DFT results

With learned potential, on a structure that it relaxed and DFT didn't, we obtain for a (103)-oriented NdRh2Ge2 surface [#139] an E_ads(C) (MLIP relaxation and energy) of 3.04 eV, a MLIP adsorption energy of CH3 (MLIP-relaxed structure) of 0.54 eV and an adsorption energy difference E_ads(C) − E_ads(CH3) from MLIP relaxations of 2.50 eV.

With r2SCAN, we obtain for Rh6AgGe3As [P-6m2] a cell volume per atom of 15.0 Å^3/atom.